{"compound": "CdCuAl4O8", "space_group": "F-43m", "method": "MACE-MPA-0 (machine-learned potential)", "remark": "without LO-TO splitting", "highest zone-center phonon [cm⁻¹]": 767}
{"compound": "Mo5Ti3CN7", "space_group": "Cm", "method": "PET-OMAD-S (machine-learned potential)", "remark": "without LO-TO splitting", "highest zone-center phonon [cm⁻¹]": 715}